Calculated properties

r²SCAN+rVV10 run on clean Si(001) 2×1, reaction PH3(g) → PH2* + H* (dissociative adsorption) at neighbouring atoms of two dimers in one row (bare Si and bare Si), surface supercell of 2.36 nm² finished: ZPE(TS) − ZPE(adsorbed state) = -0.12 eV, change in the transition-state energy on including ZPE, versus separated reactants = -0.02 eV, zero-point energy correction to the adsorption energy before reaction = 0.10 eV
r²SCAN+rVV10 run on α-quartz SiO2(0001) with 9.7 geminal silanols per nm², etch step (*O)2SiF2 + HF(g) → (*O)SiF3 + *OH (HF breaking the Si-O back bond), 1.44 nm² cell finished: ΔE_ZPE for the barrier measured from the adsorbed state = -0.06 eV, difference in zero-point vibrational energy between the transition state and the separated reactants = 0.02 eV, zero-point correction to the adsorption energy before reaction = 0.08 eV, difference in zero-point vibrational energy between the product and the separated reactants = 0.10 eV